Simulation summary

tantalum phosphide (I4<sub>1</sub>md, No. 109), free-standing (100) nanofilm (thickness 0.5 nm), 3-atomic-layer-thick film
functional: r2SCAN meta-GGA
remark: magnetic here, unlike the bulk, perhaps spuriously
N(E<sub>F</sub>): 0.492 states/(eV atom)